rhombohedral K4CeSm3S8 (potassium cerium samarium sulfide) (R-3m)
functional: r²SCAN+rVV10
electron effective mass in the ab plane: 0.62 m0
electron effective mass along [001]: 0.78 m0

monoclinic KFeCr2O7(O2) (P21/m)
functional: r²SCAN+U
electron effective mass along [010]: 1.0 m0
electron effective mass me* at 14° to [10−1]: 2.2 m0
me* at 22° from the (100) plane normal: 4.7 m0

monoclinic ZnInCl3 (zinc indium chloride) (Cc)
functional: r²SCAN+rVV10
electron effective mass me* at 7° to [101]: 1.1 m0
electron effective mass along [010]: 1.3 m0
electron effective mass me* at 18° to [10−1]: 5.2 m0

wolframite-type FeVO4 (P2/c)
functional: r²SCAN+U
electron effective mass along a direction 4° from the reciprocal axis c*: 2.0 m0
electron effective mass along [010]: 5.9 m0
conduction-band effective mass at 4° from the a axis: 12 m0

CsSrTaO4 (P21/m)
functional: r2SCAN meta-GGA
electron effective mass along [010]: 0.49 m0
me* at 11° from the (100) plane normal: 0.50 m0
electron effective mass at 11° from the c axis: 0.67 m0

monoclinic Ba4ZrV3O12 (barium zirconium vanadium oxide) (C2)
functional: r²SCAN+U
electron effective mass along [010]: 1.1 m0
electron effective mass at 5° from the c axis: 5.1 m0
me* at 5° from the (100) plane normal: 50 m0

monoclinic MgAl2TeS6 (C2/c)
functional: r2SCAN meta-GGA
electron effective mass me* at 4° to [10−1]: 0.52 m0
electron effective mass along [010]: 1.8 m0
electron effective mass along a direction 29° from the reciprocal axis c*: 3.5 m0

orthorhombic C20H30Br2Th (Fmm2)
functional: r²SCAN+rVV10
conduction-band effective mass along a: 21 m0